When unstrained SiC (2H, P63mc) is measured, the band gap is 3.2 eV.
Task: estimate the HSE06@PBE result for wurtzite carborundum ((11-20) plane strained biaxially by +2%, remaining dimensions unchanged).
Answer: calculated band gap Eg 3.13 eV

Experiment gives unstrained GaS (β) a band gap of 2.5 eV (indirect).
Q: What does MS2 give for hexagonal gallium monosulfide (P6_3mc, #186) (keeping the GaSe lattice)?
A: The calculated band gap Eg is 1.28 eV.

Q: What does HSE06@PBE give for orthorhombic AlB3N2As2 (Pmm2, #25) (under an applied pressure of 2 GPa)?
A: The calculated band gap Eg is 0.87 eV.

Task: estimate the PBE result for hexagonal YCs2AsSe (P-6m2, #187) (+1.6% strain applied along the [11-20] axis).
Answer: calculated band gap Eg 0.00 eV